First-principles data

Crystal	Case	Functional	Remark	Result
α-cristobalite SiO2(101) surface with 4.9 single silanol groups/nm²	reaction O-InMe2* + glycol → O-InMe(OCH2CH2OH)* + CH4 (co-reactant's ligand exchange; following O-H* + InMe3 → O-InMe2* + CH4; the grafted In is bonded to one O and one OH of the surface), 1.63 nm² cell	HSE06-D3(BJ)//r2SCAN+rVV10 with a ωB97M-V cluster correction	not checked against measurements; includes a rearrangement of the surface	energy change on reactant adsorption (adsorbed minus separated) -1.12 eV
H-terminated Si(001)-(2×1) except at the reaction site	reaction Sb(CH3)3(g) → Sb(CH3)2* + CH3* (dissociative adsorption) at neighbouring atoms of two dimers in one row (bare Si and bare Si), 2.36 nm² cell	HSE06-D3(BJ)//r2SCAN+rVV10	not checked against measurements	energy of adsorption before reaction, with negative values for bound states -1.75 eV; E_rxn (product vs. separated reactants) -3.27 eV
Ge(110):H (1 H per top Ge)	etch step (*Ge)(*GeH)GeF2 + HCl(g) → (*GeH)GeClF2 + *GeH (HCl breaking the Ge-Ge back bond; once the site has reacted with 1 HF), 1.36 nm² cell	rev-vdW-DF2//r2SCAN+rVV10	not checked against measurements	energy change on adsorption of the intact reactant (negative if bound) -0.25 eV; energy of reaction (infinitely separated reactants to product) -0.63 eV
Si0.5Ge0.5(100)-(2×1), with one F on each dimer atom	etch step (*Ge)(*Si)(*SiF)GeF + HF(g) → (*Si)(*SiF)GeF2 + *GeH (HF breaking the Ge-Ge back bond), at the Ge that starts bonded to F at 1.75, Si at 2.40, Si at 2.47 and Ge at 2.43 Å, whose 2.43 Å bond breaks, 1.22 nm² cell	rev-vdW-DF2//r2SCAN+rVV10	not checked against measurements; one random arrangement of the alloy	energy change on adsorption of the intact reactant (negative if bound) -0.48 eV; energy of reaction (infinitely separated reactants to product) 0.31 eV
hydroxylated monoclinic HfO2(001) surface with a bridging OH density of 7.6 nm⁻²	reaction O-H* + MgCp2 → O-Mg(C5H5)* + CpH (first ligand exchange), 1.06 nm² cell	rev-vdW-DF2//r2SCAN+rVV10	not checked against measurements	energy of adsorption before reaction, with negative values for bound states -0.92 eV; overall reaction energy, from separated reactants to separated products -1.04 eV; best-site reaction energy including product desorption, from separated reactants to separated products (best of the sites found) -1.78 eV; reaction energy from separated reactants to adsorbed products, before desorption -1.45 eV; desorption energy of the gaseous product 0.42 eV
hydroxylated wurtzite ZnO(0001), OH_br density = 5.6 nm⁻² (br = bridging)	reaction O-H* + AlMe2(OiPr) → O-AlMe(OiPr)* + CH4 (first ligand exchange), 1.08 nm² cell	HSE06-D3(BJ)//r2SCAN+rVV10	not checked against measurements; the polar slab has an unscreened field	energy of adsorption before reaction, with negative values for bound states -3.17 eV; overall reaction energy, from separated reactants to separated products -3.51 eV; best-site reaction energy including product desorption, from separated reactants to separated products (best of the sites found) -3.99 eV; reaction energy from separated reactants to adsorbed products, before desorption -3.80 eV; desorption energy of the gaseous product 0.29 eV